Calculated properties

DFT-PBE gives In₆As₃Sb₂P [P31m] (remark: doubtful: it includes the strain energy of another functional's geometry) an energy of mixing from In2AsSb and In2AsP in the P3m1 structure of -4.016 meV/atom.